Calculated properties

PBEsol on HSE06 geometries gives V_O in m-zirconia (charge -1, spin 1/2, on the O site with 4 Zr at a mean 2.21 Å, about C1 symmetry, nucleus: Zr with 6 O at 2.07 to 2.26 Å, 3.43 Å from the atom with the most spin) (remark: hardly checked against measurements for such a metal; much of the isotropic part may be the PAW potential's error; the isotropic part is numerically unsure by about 3 MHz; the orbital term is left out, and may be large; the isotropic part lacks core polarization) a ⁹¹Zr isotropic hyperfine coupling constant of -10.7 MHz.
harmonic transition-state theory on r²SCAN+rVV10//rev-vdW-DF2 gives the reaction Ru(tmm)(CO)3* → Ru(CO)3* + tmm* on Ru(0001) precovered with 3.8 NH per nm² (1.59 nm² cell, tmm: trimethylenemethane) (remark: the same calculation in rev-vdW-DF2 missed its lab check on clean surfaces' barriers; an adsorbed state may be short-lived; the barrier may be too high, as the path starts above the reactants' lowest state; DFT didn't follow the whole path; may be too fast, as any rise to the separated fragments isn't counted) a log10 k_fwd (s⁻¹) at 200 °C of 3.3, a log10 k_fwd (s⁻¹) at 300 °C of 5.0 and a log10 k_fwd (s⁻¹) at 400 °C of 6.2.
r²SCAN+rVV10 predicts that butanoic acid adsorbed on bare Mo(110) (1.12 nm² cell) has a shortest adsorbate–surface C–Mo distance (C of the adsorbate, Mo of the surface) of 2.16 Å, a shortest adsorbate–surface O–Mo distance (O of the adsorbate, Mo of the surface) of 2.14 Å, an adsorption-induced elongation of the molecule's longest-stretched C-O bond of 20 % and a q_Bader of the adsorbed molecule of -1.04 e.
DFT-r2SCAN predicts that C_O in beta-gallium oxide (space group C2/m, #12) (O site surrounded by 3 Ga atoms averaging 1.87 Å away, m_tot(q = +1) = 1 μB, m_tot(q = 0) = 0 μB) (remark: one charge is never the lowest (negative U)) has a generalised configuration coordinate offset ΔQ between the +1 and 0 charge states of 2.29 amu^½ Å and a largest atom displacement on changing charge state, +1/0 of 0.19 Å.
ωB97M-V/C-PCM//B3LYP-D4 predicts that the aqueous cleavage of the Si-O bond of Si(OH)3-OH by H2O2 (keeping its O-O bond) (3 extra explicit H2O, [etchant] = 1 M, associative pathway) (remark: this method missed its lab check) has a Gibbs free energy of association of the separated reactants into the reactant complex at 25 °C of 15.4 kJ/mol, a G(first intermediate, adduct) − G(separated reactants) at 25 °C of 78.2 kJ/mol, a relative Gibbs energy of the adduct INT2 (25 °C, separated reactants as zero) of 63.5 kJ/mol, a Gibbs energy of the third reaction intermediate (adduct) minus the summed Gibbs energies of the individual reactants at 25 °C of 62.0 kJ/mol, a relative Gibbs energy of TS3 (Si-O scission, 25 °C, separated reactants = 0) of 62.8 kJ/mol and a ΔG of the product complex vs. separated reactants (25 °C) of 27.6 kJ/mol.
DFT-r2SCAN gives ZnO (wurtzite), Mg content 33.3% of cation sites ((0001) layer biaxially strained by -2%, one Zn32Mg16O48 quasirandom cell, no configurational averaging) (remark: not checked against measurements) a longitudinal acoustic velocity along c (open circuit) of 7.30 km s⁻¹.
LC-ωPBE-D3(BJ)/SMD//B3LYP-D4 gives H3O⁺-mediated Si–O bond hydrolysis in Si(OSiH3)2F–OSiH3 (SiO2 cluster model) in aqueous solution (3 extra explicit H2O, [etchant] = 1 M, associative pathway) (remark: this method missed its lab check; the change with temperature is unreliable; probably too high, as the hydronium must stay beside the bond) a log10 of the reaction rate per bond in 1/s from the Eyring equation at 80 °C with 1 M etchant of -3.9 and a log10 of the reaction rate per bond in 1/s from the Eyring equation at 160 °C with 1 M etchant of -2.6.
CCSD(T)//ωB97X-D3(BJ) predicts that the SiCl(NCO)⁺ + Cl + 2e⁻ channel in electron ionization of gaseous SiCl2(NCO) (remark: not checked against measurements) has a thermodynamic threshold (T = 0 K) of 12.19 eV.
DFT-HSE06 gives wurtzite ZnO with 4.17% uncompensated vacancies on the oxygen sublattice (relaxed lattice, Zn48O46 simulation cell, single ferroelectric domain) (remark: not checked against measurements) an e33 piezoelectric coefficient of 1.05 C m⁻², an e31 piezoelectric coefficient of -0.48 C m⁻², an e15 piezoelectric coefficient of -0.35 C m⁻² and an effective piezoelectric stress coefficient e31,f of a clamped film of -0.96 C m⁻².
PBEsol on r²SCAN geometries gives Fe migration by the vacancy mechanism in NiAl (space group Pm-3m) (on Ni's site, paired with a vacancy of Ni) (remark: the same calculation in r2SCAN missed its lab check; an upper bound) an extrinsic diffusion activation energy (fixed vacancy concentration) of 2.92 eV.
ωB97X-D3(BJ) gives gaseous Rh(CO)4⁺ (singlet, cation of: tetracarbonylrhodium) a charge on the Rh atom from Hirshfeld population analysis (HPA) of 0.30 e and a Hirshfeld charge on each CO ligand of 0.18 e.
ωB97M(2)//PBE0-D3(BJ) gives the gas-phase reaction SiH2(NEt2)2 → Si(NEt2)2 + H2 (remark: the same calculation in ωB97M-V missed its lab check) a single-step enthalpy barrier at 298 K of 304.1 kJ/mol.
DFT-r2SCAN gives the antiphase boundary on (112) in cubic SiC (silicon carbide) (space group F-43m, #216) (translation state displaced in-plane from the ideal structure, arithmetic mean of two crystallographically distinct boundaries) an expansion normal to the fault plane of 0.108 Å.
DFT-HSE06 gives HfO2:La (Pca2₁, 18.8% cation-site substitution, 4.69% of O sites vacant for charge balance) (σ = 0, single SQS configuration, Hf26La6O61) (remark: not checked against measurements; the polar phase is strongly distorted) a theoretical band-gap energy (counting any defect levels) of 5.31 eV.
collision-limit rate theory on ωB97M-V//ωB97X-D3(BJ) gives gas-phase ligand exchange between Ni(CH2CHCH2)2 and BH3 to form NiH(CH2CHCH2) and BH2CH2CHCH2 (remark: not checked against measurements; no saddle was found, and the real rate may be far lower) a log10 of an upper limit on the rate constant (cm³ molecule⁻¹ s⁻¹) at 100 °C in the high-pressure limit of -22.5, a log10 of an upper limit on the rate constant (cm³ molecule⁻¹ s⁻¹) at 200 °C in the high-pressure limit of -19.1, a log10 of an upper limit on the rate constant (cm³ molecule⁻¹ s⁻¹) at 300 °C in the high-pressure limit of -16.9 and a log10 of an upper limit on the rate constant (cm³ molecule⁻¹ s⁻¹) at 400 °C in the high-pressure limit of -15.4.
HSE06 (partly with r²SCAN force constants) + T-matrix and Boltzmann transport predicts that Sn_Zn in zinc-blende ZnSe (space group F-43m, #216) (charge state +2, free-carrier scattering neglected, defect concentration 1 × 10²⁰ cm⁻³) (remark: the same calculation in r2SCAN missed its lab check on dopants that give free carriers; the defect's scattering is probably a little low; the change in the bonds probably reaches beyond the atoms calculated) has a LTC at 300 K with the defect modelled solely by changes in interatomic force constants of 14.4 W/mK.
ωB97X-D3(BJ) predicts that gaseous MoBr(CO)3 (name: bromotricarbonylmolybdenum) has a θ_max(C–Mo–C) of 91 °.
r²SCAN+rVV10 gives the reaction [S]* + HfI4 → I* + [S]HfI3* at a full inhibitor layer of butanethiol (bound by BuSH → C4H9* + S* + ½ H2; 2.7 per nm²) on bare tungsten(110) (1.48 nm² surface unit cell) (remark: not checked against measurements) a reaction energy to the adsorbed products, relative to the separated reactants of -0.80 eV and a ΔEr for non-interacting reactants going to non-interacting products of 3.71 eV.
PW6B95-D3(BJ)//ωB97X-D3(BJ) gives the gas-phase addition OsO4 + CH4 → OsO2(CH3O)(OH) (remark: not checked against measurements) a ΔH‡ (298 K, singlet path, vs. separated reactants) of 173.7 kJ/mol.
optB88-vdW//rev-vdW-DF2 predicts that the Langmuir–Hinshelwood step H* + Rh(CH3CH(CH2)CH3)(CO)2* → CH3CH(CH3)CH3* + Rh(CO)2* on RhAl(110) (Al/Rh-terminated) (remark: the same calculation in rev-vdW-DF2 missed its lab check) has an ETS − EIS, with the reactants adsorbed separately as the initial state of 0.64 eV.
r²SCAN+rVV10 predicts that ZrO2 + 6.25 at.% Lu + 6.25 at.% Ta (cation basis), orthorhombic Pbca, antipolar (σ = 0, single SQS configuration, Zr28Lu2Ta2O64) has a mean Bader net atomic charge on lutetium of 2.22 e, a mean Bader net atomic charge on zirconium of 2.69 e, a mean Bader net atomic charge on tantalum of 3.04 e and a mean Bader net atomic charge on oxygen of -1.34 e.
HSE06 on r²SCAN geometries predicts that an O atom (bonded to 1 In, 1 Ga and 2 Zn; 2.99 Å from the defect) at an O vacancy holding one H (charge -1; as H on metal; the missing O was bonded to 2 In and 1 Zn; nearest metals In at 1.6 Å, In at 2.1 Å, In at 2.2 Å, Zn at 2.6 Å and Zn at 3.1 Å) in amorphous phase of In-Ga-Zn-O with 3:1:1 cation stoichiometry (remark: such values missed their lab check; a learned potential made the glass; it may ionize in a larger cell; metals trap two of the electrons, and in HSE06 such forms are almost never as stable as charge +1) has a ¹⁷O quadrupole coupling C_Q (eQV_zz/h) of 1.69 MHz.
DFT-HSE06 predicts that oxygen vacancy near the a-ZrO2/a-Al2O3 interface (site in the amorphous Al2O3 film, 2.0 Å off interface 2, bonds to 3 aluminum and 1 zirconium) (remark: one site in one model) has a total spin magnetic moment (q = +2) of 0.00 Bohr magnetons and a d_min(Al-Zr) across the vacancy, q = +2 of 3.15 Å.
HSE06-D3(BJ)//r²SCAN+rVV10 gives the reaction NH3(g) → NH2* + H* (dissociative adsorption; NH2 goes to the Al atom and H to the N atom) at two bonded surface atoms (bare Al and bare N) on GaN(10-10) clean surface (surface cell area 1.32 nm²) (remark: not checked against measurements) a binding energy before reaction (negative if bound) of -1.99 eV.
optB88-vdW//rev-vdW-DF2 predicts that the reaction SiBr4* → SiBr3* + Br* on Si-terminated tetragonal MoSi2(112) (remark: the same calculation in rev-vdW-DF2 missed its lab check) has a forward activation barrier from the adsorbed reactant of 0.37 eV and an energy of the activated complex relative to the reactant in the gas phase of -0.28 eV.
B2GP-PLYP-D3(BJ)//ωB97X-D3(BJ) gives gaseous CFCl2Br (name: bromodichlorofluoromethane) a vertical ionization potential of 11.08 eV.
HSE06 ΔSCF on r²SCAN+rVV10 geometries gives an N atom (in Cl4H5HfN3Ta; bonded to 2 H and Hf; accepting an H bond from N) of the adsorbed product of the step Hf-N-H* + TaCl5 → Hf-N-TaCl4* + HCl (earlier: HfCl4 binds at N-H and loses Cl as HCl, then NH3 replaces the grafted group's Cl with NH2, releasing HCl (three times)) on β-Si3N4(0001) with 6.0 NH2 and 6.0 NH per nm² (coverage 0.67 per nm²) (remark: not checked against measurements; the product may have lower forms) a shift in N 1s core ionisation energy relative to nitrogen attached to 3 H in NH3 gas of -4.53 eV.
scalar-relativistic LDA gives an isolated pair of neutral B and Ne atoms (lowest electronic state found, relative to the separate atoms) (remark: not checked against measurements) an interatomic potential energy U(r) at r = 0.25 Å of 790.4 eV, an interatomic potential energy U(r) at r = 0.3 Å of 552.9 eV, an interatomic potential energy U(r) at r = 0.35 Å of 405.6 eV, an interatomic potential energy U(r) at r = 0.4 Å of 297.6 eV, an interatomic potential energy U(r) at r = 0.45 Å of 217.7 eV and an interatomic potential energy U(r) at r = 0.5 Å of 159.2 eV.
optB88-vdW//rev-vdW-DF2 gives the CoSi2(111) surface reaction SiCl2N(C(CH3)(NCH(CH3)2))(CH(CH3)2) → iPr-amd + SiCl2 (Si termination, all species adsorbed) (iPr-amd: N,N'-diisopropylacetamidinate) (remark: the same calculation in rev-vdW-DF2 missed its lab check) a forward activation barrier from the adsorbed reactant of 1.05 eV.
B2GP-PLYP-D3(BJ)//ωB97X-D3(BJ) predicts that the gas-phase ion-pair formation e⁻ + HfCp2Cl2 → HfCpCl2⁺ + Cp⁻ + e⁻ (remark: not checked against measurements) has a thermodynamic threshold (T = 0 K) of 9.06 eV.
ωB97M-V//ωB97X-D3(BJ) predicts that the gas-phase dissociation WHCl3⁺ → WHCl2 + Cl⁺ (remark: not checked against measurements) has a dissociation energy at 0 K of 8.94 eV.
r²SCAN-D4//ωB97X-D3(BJ) gives gaseous IrCp(CO)2 (name: dicarbonyl(cyclopentadienyl)iridium) (remark: not checked against measurements) a vertical ionization potential of 7.63 eV, an adiabatic ionisation potential (AIP) of 7.49 eV, an adiabatic electron affinity (EA_a) of 0.46 eV and a VDE (anion) of 1.36 eV.